Sr3Cu2RhO9 in P-3m1 was studied in r²SCAN, where its average Bader volume of Sr equals 15.4 Å³, its average Bader volume of Cu equals 7.2 Å³, its average Bader volume of Rh equals 9.3 Å³ and its average Bader volume of O equals 11.7 Å³.
Pd14AgBi in P4/mmm was studied in r²SCAN, where its average Bader volume of Pd equals 15.5 Å³, its average Bader volume of Ag equals 15.1 Å³ and its average Bader volume of Bi equals 17.4 Å³.